{"formula": "(001)-oriented Ni2Mo surface", "sg": "I4/mmm", "case": "10.7-Å-thick slab", "xc": "vdW-DF3-opt1", "surface energy γ [J m⁻²]": 2.53}